Calculated properties

Eu4SeS3 [Pm-3m] was studied in PBEsol, where its calculated band gap Eg equals 0.00 eV.